{"formula": "YPtPdIn", "sg": "F-43m", "xc": "GGA-PBEsol", "ΔEf [eV atom⁻¹]": -0.9}